Simulation summary

With HISS, we obtain for Ga_Si point defect close to the interface of amorphous SiO$_2$ on amorphous InGaZnO$_4$ (5.7 Å from interface 1 in a-SiO$_2$, coordinated by 4 O) (remark: one site in one model; shallow levels aren't counted) a stable charge with the Fermi level at the VBM of amorphous InGaZnO4 of 1 e and a stable charge with the Fermi level at the CBM of amorphous InGaZnO4 of -1 e.